{"compound": "monoclinic HfO2", "space_group": "P21/c", "system": "Mg on Hf's site next to interstitial Cu, charge 0, spin 1/2, about C1 symmetry, nucleus: Mg with 6 O at 2.01 to 2.33 Å and 1 Cu at 2.46 Å, part of the defect, 2.46 Å from the atom with the most spin", "method": "HSE06", "remark": "the isotropic part lacks core polarization", "isotropic hyperfine constant a(²⁵Mg) [MHz]": 0.88, "²⁵Mg axial hyperfine parameter b (A∥ = a + 2b) [MHz]": -0.18}